DFT results

At the PBE level, Cs2AuInBr6 in #225 (at 1 GPa) shows a theoretical band gap of 0.00 eV. According to Buckingham (force field), anatase (titanium dioxide) (-0.8% biaxial strain in the (100) plane) has an E(ε) − E(0) of 1.845 meV per atom and a direction-averaged in-plane stress σ_ip (positive for tension) of -3.324 GPa. At the PBEsol level, NbSi4C5 in #160 shows a theoretical band gap of 0.00 eV. According to PBE+D3(BJ), CdHgBr4 in #115 (+1.5% biaxial strain in the (001) plane, other dimensions held) has a theoretical band gap of 1.71 eV.